compound, symmetry, functional, result
(01-15)-oriented PdMn3 surface, "R-3m, no. 166", DFT-r2SCAN, work function 3.83 eV
Li2Ba4ScOsO6F6, I4/mmm, r2SCAN+rVV10, shear modulus 70 GPa; Young's modulus 174 GPa